## Hg2ZnSTe2 [Imm2, orthorhombic]
Stillinger-Weber (force field) results
incompressibility: 55 GPa

## HfZr2N3 [P-3m1, trigonal]
PET-OMAD-S (machine-learned potential) results
incompressibility: 251 GPa

## TiIrSi2 [P2_1/m, monoclinic]
PET-OMat-S (machine-learned potential) results
incompressibility: 165 GPa

## K4BePAs [R3m, rhombohedral]
PET-MAD-S 1.6 (machine-learned potential) results
incompressibility: 19 GPa

## Th4O4SeS3 [I4mm]
PBEsol results
incompressibility: 142 GPa

## TeSeO6 [P2_1/c, monoclinic]
MACE-MPA-0+D3(BJ) (machine-learned potential) results
incompressibility: 121 GPa

## SrPtZnGa [R3m, rhombohedral]
PET-OMat-S (machine-learned potential) results
incompressibility: 61 GPa

## Sb4Se3Te3 [Pm]
PET-OMAD-S+D3(BJ) (machine-learned potential) results
incompressibility: 36 GPa

## CoPt2Ni [Cmmm]
MACE-MPA-0 (machine-learned potential) results
incompressibility: 228 GPa

## LaY5Ta2O14 [C2/m, monoclinic]
MACE-MPA-0 (machine-learned potential) results
incompressibility: 128 GPa

## InGa3Sb4 [P-43m]
LDA results
incompressibility: 53 GPa

## AlBAsSb [R3m, rhombohedral]
SevenNet-0 (machine-learned potential) results
remark: doubtful: it relaxed to a cell whose proportions differ from the given one's by over 8%
incompressibility: 70 GPa